Calculated properties

Mo(110), with half a layer of O in threefold hollows (2×1), one impact of a neutral 50 eV Ar atom, incident at 55° from the normal, on a line that passes 1.28 Å from O 1.1 Å above the top and 1.56 Å from Mo at the top, slab at 0 K | r2SCAN+rVV10 on r2SCAN geometries (remark: not checked against measurements; one trajectory, not a mean) | net energy change of the relaxed slab plus any departed species at rest, relative to the pristine slab and the free projectile: 2.35 eV
rhombohedral dibismuth triselenide (space group No. 166), Cl interstitial | DD-RSH-CAM (remark: a lower state may be missing; the guest may have taken a host atom's site; spin-orbit coupling matters here, and is left out; this method missed its lab check) | (-/+) level relative to the valence band maximum: 0.35 eV | (-/+) level's depth below the conduction band minimum: 0.40 eV
gas-phase insertion reaction of GeH2 with InF3 giving In(GeH2F)F2 | ωB97X-D3(BJ) | length of the reacting In–F bond in the first reactant: 1.92 angstrom | Mayer bond order of the reacting In-F bond in the first reactant: 0.91 | In Hirshfeld charge (first reactant): 0.99 e
m-hafnium(IV) oxide, pair made of Al at the Hf position and Al at the Hf position, spin state with total moment 1 μB for defect charge +1 and 0 μB for defect charge 0 | DFT-HSE06 (remark: the same atoms are lower as another defect; from an extrapolated curve; such barriers missed their lab check, and real ones can be far lower) | Marcus electron-capture barrier, q = +1: 2.10 eV